Simulation summary

| Compound | Space group | System | Method | Result |
|---|---|---|---|---|
| In3GaN3As | No. 156 | under +1.5% shear between [0001] and [11-20] | GGA-PBEsol | average nearest-neighbor distance 2.186 Å; min. In–1NN distance 2.134 Å; d_max from In to its first coordination shell 2.204 Å |
| HfSnGe2O8 | No. 35 | +2.4% biaxial (010) strain at constant perpendicular cell length | GGA-PBEsol | average nearest-neighbor distance 1.961 Å; min. O–1NN distance 1.922 Å; d_max from O to its first coordination shell 2.116 Å |
| Hf2N2ClBr | - | sheet | GGA-PBE | average nearest-neighbor distance 2.365 Å; distance between the outermost atomic planes 6.408 Å; a-axis lattice constant 3.620 Å; mean Hf-site bond distance (CN = 4) 2.143 Å |
| GeBi2Te4 | - | nanosheet, biaxial in-plane strain ε = +0.5% | GGA-PBEsol | average nearest-neighbor distance 3.001 Å; distance between the outermost atomic planes 11.05 Å; min. Bi–1NN distance 3.027 Å; d_max from Bi to its first coordination shell 3.223 Å |
| PbCdSeTe | No. 160 | at the lattice parameters of PbZnSeTe | rVV10 | average nearest-neighbor distance 2.799 Å; mean Cd-site bond distance (CN = 4) 2.788 Å |
| LiFeNbO4 | No. 74 | under +4.5% shear between [100] and [010] | GGA-PBE | average nearest-neighbor distance 2.017 Å; min. O–1NN distance 1.991 Å; d_max from O to its first coordination shell 2.212 Å |
| Fe3GeS4O | No. 187 | +2.4% biaxial (0001) strain at constant perpendicular cell length | GGA-PBE | average nearest-neighbor distance 2.251 Å; min. S–1NN distance 2.344 Å; d_max from S to its first coordination shell 2.525 Å |
| Nb3Ti2N5 | No. 139 | at the lattice parameters of Hf3Ti2N5 | GGA-PBEsol | average nearest-neighbor distance 2.172 Å; mean Nb-site bond distance (CN = 6) 2.217 Å |